According to rev-vdW-DF2, PbSi3C3Sn (R3m) has an E_form of 0.0 eV atom⁻¹.
According to PET-OMat-S (machine-learned potential), Ta2Zr4CN5 (P3m1) has an E_form of -1.1 eV atom⁻¹.
According to DFT (PBE), stannite Cu2HgSnS4 has an E_form of -0.3 eV atom⁻¹.
According to PET-OMat-S (machine-learned potential), NiCuSnBi (Pmm2) has an E_form of 0.0 eV atom⁻¹.